S hopping along Si⁰-Si³⁺-O at a Si(111)/SiO2 interface, model E (entry 33: Si-Si 2.43 Å, Si-O-Si 131°) / PET-MAD (a learned potential) / formation energy referenced to the atom in crystalline Si -2.40 eV / energy barrier for the hop 4.80 eV
In for Si in plane 3 (site 2, with 4 Si as neighbours) at a contact of amorphous Ti0.50Si0.50 on Si, sample 5 / r2SCAN (VASP, relaxed, spin orbit: False) / segregation energy relative to the bulk -1.15 eV / change in n-type Schottky barrier height 0.267 eV / dopant-induced volume change 6.62 Å^3